antipolar orthorhombic (Pbca) HfO2 doped with 6.25 cat.% Si, clamped to the polar phase's (111) plane at 0% biaxial strain, in its own lowest orientation, one quasi-random Hf30Si2O64 cell
functional: HSE06 on r²SCAN+rVV10 geometries
remark: not checked against measurements
energy of the highest filled state with respect to the polar Pca2_1 film's, with the anions as the alignment reference: 0.16 eV
conduction band edge relative to that of the polar Pca21 film, with levels aligned at the anions: -0.41 eV